Calculated properties

Q: What does SevenNet-l3i5+D3(BJ) (machine-learned potential) give for Bi₂Sb₂Se₃TeS₂ in Cm?
A: The bulk elastic modulus is 31 GPa.

Task: estimate the PET-OMAD-S (machine-learned potential) result for SnPb₂Hg in Cm (remark: doubtful).
Answer: bulk elastic modulus 44 GPa

Q: What does SevenNet-l3i5 (machine-learned potential) give for LaNiAlSb in Pmn21?
A: The bulk elastic modulus is 65 GPa.

Task: estimate the r²SCAN+D3(BJ) result for Al₂SbAs in P4̄m2.
Answer: bulk elastic modulus 67 GPa

Task: estimate the PET-MAD-S 1.6 (machine-learned potential) result for GaLiCs₂H₆ in P3̄m1.
Answer: bulk elastic modulus 18 GPa

Task: estimate the PBEsol result for ZnSiCS in R3m.
Answer: bulk elastic modulus 137 GPa

Task: estimate the GFN1-xTB (tight binding) result for B₄PN₃ in Pm3̄m.
Answer: bulk elastic modulus 274 GPa

Q: What does rev-vdW-DF2 give for Ge₄STeSe₂ in Pm?
A: The bulk elastic modulus is 28 GPa.

Task: estimate the PBEsol result for Ga4AsP3 in P-43m.
Answer: bulk elastic modulus 81 GPa

Task: estimate the SevenNet-l3i5 (machine-learned potential) result for Ge₃Si₃N₈ in P31c.
Answer: bulk elastic modulus 182 GPa

Q: What does WC give for L12 AuAg₃?
A: The bulk elastic modulus is 140 GPa.

Task: estimate the PET-MAD-S 1.6 (machine-learned potential) result for Ti3CN2 in P-3m1.
Answer: bulk elastic modulus 252 GPa